Simulation summary

- η-Zr4Pd2O: r2SCAN meta-GGA (remark: has imaginary modes) wavenumber of the most imaginary phonon mode -69 cm^-1, highest phonon frequency ω_max 372 cm^-1